1. tetragonal HZO (HfZrO$_4$) (I4$_1$md, no. 109): GGA-PBE volume per atom 12.7 A^3/atom
2. trigonal AuSbAsCl (P3m1, no. 156), at a pressure of 2 GPa: GGA-PBE electronic DOS in a window of about ±0.4 eV centered on the Fermi energy 0.452 states/eV per atom
3. hafnium disulfide (HfS$_2$), two-dimensional (2D) nanosheet, uniaxially strained by -1% along a shortest lattice vector: HSEsol theoretical band gap 1.97 eV
4. hexagonal MgAgBO$_3$ (P6$_3$/mmc, no. 194): GGA-PBEsol static ε$_r$ 10.4
5. trigonal AlTi$_2$La$_3$O$_9$ (P-3m1, no. 164): AM05 electronic DOS in a window of about ±0.4 eV centered on the Fermi energy 0.387 states/eV per atom, maximum local spin moment 0.001 Bohr magnetons
6. CdInAlO4 (R3m), +1.5% biaxial strain in the (0001) plane: GGA-PBEsol (remark: doubtful) hole effective mass m$_h$* harmonically averaged over directions 2.993 m_0
7. GeBi2Se2Te2 (Imm2), at 2 GPa: GGA-PBE volume per atom 31.0 A^3/atom
8. hexagonal InAu$_2$ (P6$_3$/mmc, no. 194): PET-MAD-S 1.6 (machine-learned potential) heat of formation -0.09 eV atom⁻¹
9. trigonal Nb$_2$Si$_3$C$_3$Sn$_2$ (P3m1, no. 156): optB88-vdW electronic DOS in a window of about ±0.2 eV centered on the Fermi energy 0.663 states/eV per atom
10. trigonal MgHgSe$_2$ (P3m1, no. 156): PET-OMat-S (machine-learned potential) Voigt–Reuss–Hill shear modulus 15.00 GPa, polycrystalline Young's modulus (Hill) 40.34 GPa, elastic stiffness coefficient c$_{11}$ 64.98 GPa, elastic stiffness coefficient c$_{12}$ 36.94 GPa, elastic stiffness coefficient c$_{13}$ 28.87 GPa, elastic stiffness coefficient c$_{33}$ 70.76 GPa
11. trigonal PtPdTe$_2$ (P-3m1, no. 164): GGA-PBEsol electronic DOS in a window of about ±0.2 eV centered on the Fermi energy 0.514 states/eV per atom, Voigt–Reuss–Hill shear modulus 22.53 GPa, polycrystalline Young's modulus (Hill) 63.77 GPa, elastic stiffness coefficient c$_{11}$ 160.1 GPa, elastic stiffness coefficient c$_{12}$ 121.2 GPa, elastic stiffness coefficient c$_{13}$ 95.25 GPa
12. cubic NiMgO$_2$ (Fd-3m, no. 227), using the FeNiO$_2$ cell parameters: GGA-PBE maximum local spin moment 1.561 Bohr magnetons